Calculated properties

## strontium iron gallium oxide (Sr₃Fe₂GaO₉) (space group P3̄m1, No. 164)
r²SCAN+U results
Re ε_r at 633 nm wavelength: 2.6
imaginary part of the dielectric function at 633 nm: 4.2

## LaNiGe2 (space group Cmcm)
DFT (r2SCAN) results
Re ε_r at 633 nm wavelength: 2.7
imaginary part of the dielectric function at 633 nm: 16

## Pt₆GaSn intermetallic (space group P4/mmm, No. 123)
DFT (r2SCAN) results
Re ε_r at 633 nm wavelength: 9.8
imaginary part of the dielectric function at 633 nm: 48

## La2C2Se (space group C2/c)
DFT (r2SCAN) results
Re ε_r at 633 nm wavelength: -2.4
imaginary part of the dielectric function at 633 nm: 8.7

## CaLaGa intermetallic (space group Cmcm, No. 63)
DFT (r2SCAN) results
Re ε_r at 633 nm wavelength: -1.7
imaginary part of the dielectric function at 633 nm: 16

## ErNiAl₄ intermetallic (space group Cmcm, No. 63)
DFT (r2SCAN) results
Re ε_r at 633 nm wavelength: 0.83
imaginary part of the dielectric function at 633 nm: 25

## Ti3WRh2 (space group P4/mmm)
DFT (r2SCAN) results
Re ε_r at 633 nm wavelength: -3.7
imaginary part of the dielectric function at 633 nm: 25

## Zr₆NiPb₂ intermetallic (space group P6̄2m, No. 189)
DFT (r2SCAN) results
Re ε_r at 633 nm wavelength: 2.6
imaginary part of the dielectric function at 633 nm: 17

## hafnium niobium sulfide (HfNbS₄) (space group P2/m, No. 10)
r²SCAN+rVV10 results
Re ε_r at 633 nm wavelength: 8.8
imaginary part of the dielectric function at 633 nm: 8.5

## lanthanum copper tin germanide (La₂Cu₃SnGe₄) (space group P4̄m2, No. 115)
DFT (r2SCAN) results
Re ε_r at 633 nm wavelength: -2.3
imaginary part of the dielectric function at 633 nm: 25

## HfNb₂Mo₃ intermetallic (space group P4/mmm, No. 123)
DFT (r2SCAN) results
Re ε_r at 633 nm wavelength: -3.8
imaginary part of the dielectric function at 633 nm: 18

## Sr₃Pt₃Zn₈ intermetallic (space group Immm, No. 71)
DFT (r2SCAN) results
Re ε_r at 633 nm wavelength: -7.1
imaginary part of the dielectric function at 633 nm: 14

## Sr₂PdZn intermetallic (space group R3m, No. 160)
r²SCAN+rVV10 results
Re ε_r at 633 nm wavelength: -8.6
imaginary part of the dielectric function at 633 nm: 6.4

## SrLa5Au6 (space group Cmmm)
DFT (r2SCAN) results
Re ε_r at 633 nm wavelength: -7.5
imaginary part of the dielectric function at 633 nm: 16

## Y2Zn2Te (space group R-3m)
DFT (r2SCAN) results
Re ε_r at 633 nm wavelength: 0.35
imaginary part of the dielectric function at 633 nm: 6.4

## RhPd2Cu5 (space group I4/mmm)
DFT (r2SCAN) results
Re ε_r at 633 nm wavelength: -10
imaginary part of the dielectric function at 633 nm: 22